[HISS] an O vacancy near the interface of amorphous Hf0.5Zr0.5O2 on amorphous SiO2, 2.7 Å into the amorphous Hf0.5Zr0.5O2 from interface 1, at a site bonded to 2 Hf + 1 Zr (remark: one site in one model; a metastable level in HSE06; includes a wider rearrangement of the stack; not converged with the cell's size; the same calculation in HSE06 missed its lab check): transition level above valence band of amorphous Hf0.5Zr0.5O2 (+1/0) = 4.98 eV